{"formula": "Mo2N", "sg": "I41/amd", "case": "unsupported 1.19-nm-thick nanosheet with (001) faces, made, 18-layer slab", "xc": "r2SCAN", "remark": "this method missed its lab check on elements' work functions", "work function [eV]": 3.57}